| crystal | symmetry | case | method | remark | substitution energy E_sub [eV] |
|---|---|---|---|---|---|
| Cu2HgSnTe4 | I-42m | Mo substituting for Sn, 1 in 4 | r2SCAN | doubtful | 1.6 |
| CuK6Si2O8 | P-1 | P substitutional on O (site 4 of 4), 1 in 16 | HSE06 | doubtful: two programs disagree under PBEsol | 5.3 |
| V7Ge | Pm-3 | Al substitutional on Ge, 1 in 4 | r2SCAN | - | 0.9 |
| VMgO3 | Cmcm | Ga substitutional on vanadium, 1 in 6 | PBEsol | - | 2.1 |
| Si5CGe4 | P1 | As substitutional on Ge (site 4 of 4), 1 in 12 | rMS-RPBEl | doubtful: it includes the strain energy of another functional's geometry | 0.5 |
| Mo3B2 | P4/mbm | Pd substituting for Mo (6-fold site), 1 in 18 | LDA | doubtful: it includes the strain energy of another functional's geometry | 1.7 |
| CuBC4N4 | P-43m | F substituting for N, 1 in 16 | SevenNet-0+D3(BJ) (machine-learned potential) | - | 0.5 |
| ordered Cd0.5Zn0.5SiAs2 | I-4 | Ag substitutional on Cd, 1 in 5 | HSE06 | doubtful: it includes the strain energy of another functional's geometry | 1.4 |
| Al2Pt7CaBa2 | C2/m | Cd substitutional on Al, 1 in 6 | optB88-vdW | doubtful: it includes the strain energy of another functional's geometry | 2.3 |
| ZnFe4Ti | F-43m | Ga substitutional on Zn, 1 in 4 | PBEsol | doubtful | -0.5 |
| tantalum digermanide | P3_212 | W substitutional on Ta, 1 in 9 | PET-OMAD-S (machine-learned potential) | - | 1.0 |
| ordered Hf0.6Zr0.4S1.6Te0.4 | P-3m1 | Cl substitutional on S (site 1 of 4), 1 in 32 | LDA | doubtful: it includes the strain energy of another functional's geometry | -0.3 |
| Bi2SnGa2 | I4/mmm | Ag substitutional on Bi, 1 in 10 | LDA | - | 0.2 |
| Cu3FeO6 | Cmmm | F substitutional on O (4-fold site), 1 in 18 | BEEF-vdW | not the ground state; doubtful: it includes the strain energy of another functional's geometry | -1.6 |
| Pt2CuS4 | P2/m | Pd substituting for Cu, 1 in 4 | PBEsol | - | 0.4 |
| Ga4V2Zr | I4/mmm | Ta substitutional on Zr, 1 in 4 | r2SCAN | - | 1.6 |